According to HSE06, Ga substituting for Ge in stannite Cu2ZnGeSe4 (I-42m) (1 in 4) (remark: doubtful: it includes the strain energy of another functional's geometry) has a substitution energy of -0.5 eV.

At the rVV10 level, a sheet of Na2ZrCl6 (R-3) (2 layers) shows a direction-averaged hole mass m<sub>h</sub> (harmonic mean) of 4.769 mₑ.

According to MACE-MPA-0+D3(BJ) (machine-learned potential), Al3Ga5As7Sb (Pm) has a K<sub>0</sub> of 74 GPa.

At the DD-RSH-CAM level, Co<sub>Al</sub> in zinc-blende aluminium nitride (with 6.25% cobalt) (remark: doubtful) shows a calculated maximum bandgap in the neighbourhood of the Fermi energy of 2.948 eV. In experiments on undoped AlN (zincblende, F-43m), the band gap is 5.4 eV (298 K).

According to LDA+U, a 2D slab of vanadium(IV) oxyfluoride (VOF<sub>2</sub>) (#44) (3-layer) has a total magnetic moment per atom of 0.2 μ_B/atom.

According to r²SCAN+D3(BJ)-ATM, Sc5As4Se (I4/m) has a calculated band-gap energy of 0.0 eV.

At the PBEsol level, a film, in (110) orientation, of WCu<sub>4</sub>Al<sub>3</sub> (thickness ≈ 8 Å) shows a N(E) within ~0.2 eV of E<sub>F</sub> of 0.249 states/eV per atom.

According to PBEsol, HfPd4Zn5 (P4/mmm) has an E<sub>f</sub> of -0.5 eV atom⁻¹.

According to PET-OMat-S (machine-learned potential), As substituting for Ga in Mo2Ga2C (P63/mmc) (1 in 16) has a substitution energy of 0.1 eV.

According to r2SCAN, Rb<sub>2</sub>Cu<sub>2</sub>HfTe<sub>4</sub> (#12) has a minimum distance between any two atoms of 2.638 angstrom.

According to HSE06, a film, in (001) orientation, of InSn<sub>2</sub> (about 7 Å thick, with silicon in place of the outermost tin) (remark: doubtful) has a N(E) within ~0.2 eV of E<sub>F</sub> of 0.402 states/eV per atom.

At the r²SCAN+D3(BJ) level, Al<sub>Sn</sub> (site 3 of 5) in CdSn<sub>5</sub>O<sub>6</sub> (#1) (1 of 15 replaced) shows a length of lattice vector a of 5.353 angstrom, a unit-cell edge length b of 5.826 angstrom, a cell length c of 7.551 angstrom, a mean distance between the dopant and its 4 nearest neighbours of 1.826 angstrom and a volume change per atom of -0.472 %.